Simulation summary

Calculations on a Cl atom (bonded to Al, and to Al of the surface; Cl-Al 2.28 Å, Cl-surface Al 2.29 Å) of intact adsorbed AlCl3 on bare a-Al2O3 (0.90 nm⁻² coverage) with r2SCAN+rVV10 (remark: one small patch, and a learned potential made the glass; partly dissociated, with a bond stretched by over 18%; a bond of the surface opens) yield a height above the adsorbate-free surface's top heavy atom of 1.8 Å.